Ce(C6H5O2)(H2O)7²⁺ (aq), capped square antiprismatic, doublet, ligand bound by 1 phenolic O and 1 phenolic OH, protonated at coordinated phenolic O; ligand, in any protonation state: catecholate by B3LYP-D4/C-PCM with 12 explicit outer waters => mean bond length from Ce to the ligand's phenolic O 2.458 Å, mean bond length from Ce to the ligand's phenolic OH 2.643 Å, mean bond length from Ce to water 2.642 Å, number of hydrogen bonds donated to the outer waters 14, number of hydrogen bonds accepted from the outer waters 7